Calculated properties

N6Nb3TiZr2 in P3m1, #156, neutral zirconium vacancy (VZr) (site 2 of 2), 48-atom cell, from the pure elements
functional: DFT (r2SCAN)
formation energy: 2.9 eV

Rh4Al in I4/m, Sn substituting for Al, 25% Sn
functional: r²SCAN+D3(BJ)
density of states within about 0.4 eV of the Fermi level: 0.911 states/eV per atom

AuIn3Pd4 in P4/mmm, #123, neutral indium vacancy (VIn) (site 3 of 3), 32-atom cell
functional: DFT (r2SCAN)
mean outward shift of the defect site's first shell of neighbours: 0.038 Å
largest shift of a host atom: 0.111 Å

(010) Mo3Ti surface in Cmmm, #65, 11.2 Å film
functional: hybrid DFT (HSE06)
computed band gap: 0.0 eV

(101) Al2FeRh3 surface in P4/mmm, #123, 11.2 Å film
functional: hybrid DFT (HSE06)
net magnetic moment: 0.8 μB per atom

ordered ZnS0.625Se0.375 in Pmm2, #25, selenium-site bromine (BrSe) (site 2 of 2), 1 in 6
functional: DFT (r2SCAN)
lattice constant a: 3.901 Å
lattice constant b: 15.75 Å
lattice constant c: 5.512 Å
mean distance from the doped site to its 4 nearest neighbours: 2.651 Å
change in volume per atom: 2.243 %

AgGaTe2 in R3m, (11-20) surface, 6.7 Å film
functional: HISS+SOC
electron affinity: 4.5 eV

Pt3Se5Te5V2 in Cm, #8
functional: HISS
net magnetic moment: 0.2 μB per atom

Ba2AgCu in R3m, neutral Ag vacancy, 28-atom cell, from the pure elements
functional: DFT (PBEsol)
formation energy: 1.0 eV

(100) AlRuZr surface in Cmcm, #63, 8.2 Å film
functional: r²SCAN+SOC
remark: doubtful: it includes the strain energy of another functional's geometry
surface energy: 2.1 J/m²

S4Te2VZr2, tellurium-site chlorine (Cl_Te) (next to 2 V and 1 Zr) in a sheet, 1 in 6
functional: DFT (r2SCAN)
lattice constant a: 3.642 Å
lattice constant b: 19.18 Å
height between the outermost atoms: 3.869 Å
mean distance from the doped site to its 3 nearest neighbours: 2.668 Å
change in area per atom: 0.413 %

AuSe3ThTl in Cmcm, #63
functional: DFT (r2SCAN)
remark: doubtful: it includes the strain energy of another functional's geometry
formation energy: -1.2 eV per atom

Au4NiZn3 in P4/mmm, #123, neutral gold vacancy (VAu) (next to 6 Au, 4 Ni and 4 Zn), 32-atom cell, from the pure elements
functional: hybrid DFT (HSE06)
remark: doubtful: it includes the strain energy of another functional's geometry
formation energy: 1.0 eV

AlCaGa2 in Pnma, #62, neutral native gallium interstitial (Ga_i), 32-atom cell, from the pure elements
functional: DFT (PBEsol)
formation energy: 0.7 eV

Cu2KNbSe4 in Pm, #6, selenium-site antimony (SbSe) (next to 1 Cu and 1 Nb), 1 in 16
functional: DFT (r2SCAN)
net spin moment of the cell: 1 μB
largest spin moment on one atom: 0.253 μB

ordered SnS1.5Te0.5, sulfur-site phosphorus (PS) (site 2 of 3) in a sheet, 1 in 18
functional: DFT (r2SCAN)
remark: doubtful
work function: 5.4 eV

half-Heusler HfPbPt
functional: DFT (r2SCAN)
volume: 22 Å³ per atom

Na2O3Ti, (001) slab, about 8 Å thick, with K for the outermost Na
functional: hybrid DFT (HSE06)
computed smallest direct gap: 4.386 eV

Pb7S6Se in R-3, #148, neutral lead vacancy (VPb) (next to 6 S), 28-atom cell, from the pure elements
functional: vdW-DF-cx
remark: doubtful: it includes the strain energy of another functional's geometry
formation energy: 2.3 eV

CePd2Zn3 in P6/mmm, #191
functional: DFT (LDA)
density of states within about 0.4 eV of the Fermi level: 1.929 states/eV per atom
spin polarisation near the Fermi level: 37.90 %
largest spin moment on one atom: 0.549 μB

NiSiO3 (nickel metasilicate) in C2/c, #15, neutral nickel vacancy (VNi) (4-fold site), 40-atom cell
functional: SOGGA11
net spin moment of the cell: 16 μB
largest spin moment on one atom: 1.863 μB

(100) RhSrZn surface in P4/nmm, #129, 6.7 Å film
functional: AM05
density of states within about 0.2 eV of the Fermi level: 0.376 states/eV per atom

Sr2MgSn in Fm-3m
functional: DFT (r2SCAN)
volume: 34 Å³ per atom

(110) Br6Cs2Mn surface in Fm-3m, #225, 11.2 Å film
functional: HISS
electron affinity: 6.0 eV

HfSnPt2Se8 in C2/m, neutral Se vacancy (site 1 of 4), 24-atom cell, from the pure elements
functional: hybrid DFT (HSE06)
remark: doubtful: it includes the strain energy of another functional's geometry
formation energy: 2.1 eV

ZrVS4 in Pc
functional: DFT (PBEsol)
net magnetic moment: 0.2 μB per atom

CaYAgS3 in P21/m, (100) surface, 7.3 Å film
functional: hybrid DFT (HSE06)
computed smallest direct gap: 1.641 eV

NbO8TiV2 in Pm, #6
functional: optB88-vdW
volume: 17 Å³ per atom

(11-20) ordered Mg0.4Zn0.6S0.2Se0.8 surface in R3m, #160, 4.0 Å film
functional: DFT (r2SCAN)
surface energy: 0.4 J/m²

Ba5Se3STe in Cm
functional: PET-OMAD-S (machine-learned potential)
transverse speed of sound in a polycrystal: 2.018 km/s
elastic Debye temperature: 202.6 K

(11-20) NTiV surface in P3m1, #156, 8.7 Å film
functional: optB86b-vdW
net magnetic moment: 0.1 μB per atom

(100) P2Pd8Sb surface in C2/m, #12, 10.6 Å film
functional: DFT (r2SCAN)
surface energy: 1.2 J/m²